Simulation summary

| compound | symmetry | system | functional | remark | result |
|---|---|---|---|---|---|
| otherwise H-covered Si(001)-2×1 | - | reaction AsH3(g) → AsH2* + H* (dissociative adsorption; AsH2 goes to the Si atom and H to the Ge atom) at the two atoms of one dimer (bare Si and bare Ge), 2.36 nm² cell | RPBE//r2SCAN+rVV10 | not checked against measurements | adsorption energy of the reactant before it reacts (negative values mean binding) -0.35 eV; reaction energy relative to the separated reactants -1.56 eV |
| Si(111), with one H on each top Si atom | - | ordered monolayer of the alkyne C10H18 (Si-H* + R-C≡CH → Si-CH=CHR*, R = octyl), 5.21 molecules per nm², 2 per cell | rev-vdW-DF2 | this kind of calculation missed its lab check | monolayer thickness (top atom of the uncoated surface to top atom of the molecules, excluding H) 10.6 Å |
| Rh₂Si | #62 | (102) slab, outer planes as cut: Rh/Rh/Rh/Rh at depths of 0.0/0.1/0.3/0.7 Å, axes: 5.5 × 3.9 × 7.4 Å | optB88-vdW//rev-vdW-DF2 | not checked against measurements | E_vac − EF 4.89 eV |
| initially unpassivated platinum (111) surface with oxygen adsorbed to an areal density of 15.0 atoms/nm² | - | lateral cell area of 0.80 nm² | r2SCAN+rVV10 | a rebuilt layer, which a real surface needn't reach; from a provisional projection; r2SCAN+rVV10's magnetism here may be an artefact | ⟨ICOHP⟩ of intact Pt–Pt back bonds prior to surface modification (lifted surface Pt bearing 4 added O) -1.17 eV; bond-averaged ICOHP of the back bonds to Pt left intact by the modification (modified surface, outwardly displaced surface Pt bound to 4 added O) -0.24 eV |
| hydroxyl-terminated monoclinic HfO₂(1̄11) with 2.3 terminal and 2.3 bridged OH per nm² | - | band of the bend of OH bonded to two Hf (mixed with the Hf-O stretch of OH bonded to two Hf; the 3rd highest in wavenumber of 3 such; one mode per cell) at the reacting site before the step O-HfCl3* + H2O → O-HfCl2(OH)* + HCl (earlier: HfCl4 binds at O-H and loses Cl as HCl), lateral cell size 1.3 nm² | GGA-PBEsol | not checked against measurements | infrared intensity per cell for polarization perpendicular to the surface 29 km/mol |
| hydrogenated amorphous silicon carbide (SiC:H) with 42% H (modelled as Si40C44H60) | - | one CO molecule, at one cell's bottleneck, centred 1.23 Å from the nearest atom of the undisturbed glass, closest contact C to H 1.87 Å | r2SCAN on r2SCAN+rVV10 geometries | not checked against measurements; the glass is a bond-switching model; for the intact gas, which may also react with the glass | permeation activation energy EP (maximum along the most favorable pathway through the glass, measured from the free gas) 1.10 eV; activation energy for diffusion, from the most stable site to the top of the easiest path through the glass 1.09 eV |
| the gas-phase reaction PbBr3 → PbBr2 + Br | - | - | a collision-limit estimate on CCSD(T)//PBE0-D3(BJ) | not checked against measurements | log10(k∞,max/s⁻¹) at 200 °C 8.5; log10(k∞,max/s⁻¹) at 300 °C 9.9; log10(k∞,max/s⁻¹) at 400 °C 10.8 |
| 180° domain wall on (010) in polar orthorhombic (Pca21) Hf₀.₅Zr₀.₅O₂ | - | with the tetragonal pattern kept and the polar layers shifted by half a cell, cations ordered in planes that alternate along c, at +1% biaxial strain across the polar axis | r2SCAN+rVV10 | not checked against measurements | calculated Eg (of a single domain, on the supercell's k-mesh) 4.50 eV; calculated Eg (with the walls, on the supercell's k-mesh) 4.46 eV; VBM energy measured from the VBM of a single domain 0.04 eV; ΔEc relative to a single domain 0.00 eV |